compound & symmetry & functional & remark & B/G & longitudinal wave velocity [km s⁻¹] & speed of sound (transverse waves) [km s⁻¹] & average sound velocity [km s⁻¹] & T_D [K] & minimum lattice thermal conductivity κ_min [W m⁻¹ K⁻¹] \\
\hline
Zr6AgIn5 & Cmmm, no. 65 & r²SCAN & metallic, and in good metals electrons carry most of the heat & 2.18 & 4.58 & 2.44 & 2.73 & 292 & 0.68 \\